Computed values

- Ta2SbO6F (space group Imma), (110) surface: band alignment in G0W0 (on r2SCAN's bands) (remark: the crystal distorts in a learned potential) G₀W₀ ionisation potential (IP) 8.16 eV, G0W0 electron affinity 4.55 eV, G₀W₀ band-edge margin for HER at pH 7 -0.53 eV, G0W0 driving force for oxygen evolution at pH 7 2.91 eV, limiting overpotential available for splitting neutral water at the most stable facet from one-shot GW -0.53 eV
- MgSnSb2 (space group I-42d): r2SCAN+rVV10 calculated bandgap energy 0.8 eV
- WPb2O5 (space group C2/m, monoclinic), (110) surface: the study of adsorption in HSE06+D4 (starting from r2SCAN's structures) ΔE_ads(CO) at the HSE06-D4 level -0.26 eV, ΔE_ads(H2O) at the HSE06-D4 level -0.62 eV, HSE06+D4 adsorption energy difference (CO minus H2O) 0.36 eV
- K2ZrB2O6 (space group R-3m, rhombohedral): r2SCAN calculated bandgap energy 4.1 eV
- Ho5GaS4 (space group I4/m): r2SCAN E_form -2.0 eV per atom
- ThBa2O4 (space group Pbam, orthorhombic): HSE06 E_form -3.2 eV per atom
- Au4Cu3Mg (space group I4/mmm, tetragonal), (112) surface: r2SCAN E_surf 1.2 J/m2
- AgLa5Te4 (space group I4/m, tetragonal): r2SCAN shear modulus G 25 GPa, Young's modulus (Y) 66 GPa
- Zn2Au4Y3 (space group Amm2, orthorhombic): r2SCAN bulk modulus B 99 GPa
- orthorhombic MnGdO3: r2SCAN+U calculated density 7.41 g/cm³, energy above the lowest-energy combination of other phases -40 meV per atom
- InZn2Th2 (space group Cmmm, orthorhombic): r2SCAN volume 24 A^3/atom
- Rh2Ta (space group Pnma, orthorhombic): r2SCAN net magnetic moment μ 0.0 Bohr magnetons per atom
- Mg3LaSb3 (space group P63/mmc, hexagonal): r2SCAN+rVV10 calculated density 4.43 g/cm³, energy above the lowest-energy combination of other phases 18 meV per atom, crystal binding energy relative to isolated atoms 3.35 eV per atom
- HoGaO3 (space group Pnma): r2SCAN+U shear modulus G 96 GPa, Young's modulus (Y) 250 GPa
- WGeAs (space group C2/m, monoclinic): r2SCAN+rVV10 net magnetic moment μ 0.0 Bohr magnetons per atom
- GaLi5Ge2O8 (space group P21, monoclinic): HSE06 calculated lowest direct bandgap 5.04 eV